Computed values

hexagonal Al4SiC4, C 1s core level, reference: graphite, in space group 194; r2SCAN meta-GGA; binding energy from the valence band top 281.55 eV; binding energy shift -2.85 eV; initial state part of the shift -2.45 eV; screening part of the shift -0.40 eV